Within r²SCAN+rVV10, the band of the antisymmetric Mo-Cl stretch of Cl bonded to Mo (mixed with the skeletal bend at Mo bonded to four Cl and N; one mode per cell) at the reacting site before the step N-MoCl4* + NH3 → N-MoCl3(NH2)* + HCl (earlier: MoCl5 binds at N-H and loses Cl as HCl; one surface proton had also moved) on (0001)-oriented β-Si$_{3}$N$_{4}$ with 6.0 NH$_{2}$ and 6.0 NH surface species per nm² (slab model with a cell area of 1.5 nm²) is found to have an avg. bond length (stretching bonds) of 2.345 Å and a Cartesian harmonic force constant k coupling the two atoms along their bond of 9.5 eV/Å².

Within GGA-PBEsol, the band of the antisymmetric Hf-O stretch of O bonded to three Hf (mixed with the bend of OH bonded to two Hf; skeletal bend at Hf bonded to seven O; one mode per cell) at the reacting site after the step O-HfCl3* + H2O → O-HfCl2(OH)* + HCl (earlier: HfCl4 binds at O-H and loses Cl as HCl) on OH-covered monoclinic HfO$_{2}$($\bar{1}$11) (2.3 terminal OH nm⁻², 2.3 bridging OH nm⁻²) (slab model with a cell area of 1.3 nm²) (remark: the product may have lower forms) is found to have an avg. bond length (stretching bonds) of 2.008 Å.

The band of the B-F stretch of F bonded to B (one mode per cell) at the reacting site before the step F* + BF2* → BF3 (earlier: BF3 dissociates at its bond to F) on clean (0001) surface of ruthenium (slab model with a cell area of 1.0 nm²) was studied in GGA-PBEsol, where its avg. bond length (stretching bonds) equals 1.325 Å.

Within rev-vdW-DF2, the band of the antisymmetric N-H stretch of NH2 bonded to Si (3 modes per cell) at the reacting site before the step N-H* + SiMe3(NMe2) → N-SiMe3* + HNMe2 on fully passivated Si(100)-2×1 with one NH$_{2}$ on each dimer atom along one side of the row and one H on each along the other (slab model with a cell area of 1.2 nm²) is found to have an avg. bond length (stretching bonds) of 1.024 Å.

The band of the Si-H stretch of SiH bonded to Ge and two Si (one mode per cell) at the reacting site after the step SiH2Cl2(g) → SiHCl2* + H* (at the two atoms of one dimer (bare Si and bare Si)) on clean Si0.75Ge0.25(001)-2×1 (slab model with a cell area of 2.4 nm²) was studied in GGA-PBEsol (remark: the product may have lower forms), where its avg. bond length (stretching bonds) equals 1.507 Å.

The band of the Si-O stretch of O bonded to Hf and Si (mixed with the antisymmetric Hf-O stretch of O bonded to Hf and Si; Si-O stretch of OH bonded to Si; the lower in wavenumber of 2 such; one mode per cell) at the reacting site after the step O-H* + O-HfCl3* → (O)2HfCl2* + HCl (earlier: HfCl4 binds at O-H and loses Cl as HCl) on amorphous SiO2 with 4.1 OH per nm² (1.5 nm² cell) was studied in GGA-PBEsol (remark: one small patch, and a learned potential made the glass; the product may have lower forms), where its avg. bond length (stretching bonds) equals 1.625 Å.

The band of the Ge-H stretch of GeH bonded to three Ge (one mode per cell) at the reacting site after the step Si2H6(g) → Si2H5* + H* (at neighbouring atoms of two dimers in one row (bare Ge and bare Ge)) on clean 2×1-reconstructed Ge(001) surface (slab model with a cell area of 2.6 nm²) was studied in r²SCAN+rVV10 (remark: the product may have lower forms), where its avg. bond length (stretching bonds) equals 1.548 Å and its Cartesian harmonic force constant k coupling the two atoms along their bond equals 14.5 eV/Å².

The band of the Si-O stretch of O bonded to three Al and Si (mixed with the skeletal bend at Al bonded to six O; symmetric Al-O stretch of O bonded to three Al and Si; one mode per cell) at the reacting site after the step SiMe3(NMe2) → SiMe3* + NMe2* on α-Al$_{2}$O$_{3}$(0001) surface without adsorbates (slab model with a cell area of 1.4 nm²) was studied in rev-vdW-DF2 (remark: the product may have lower forms), where its avg. bond length (stretching bonds) equals 1.790 Å.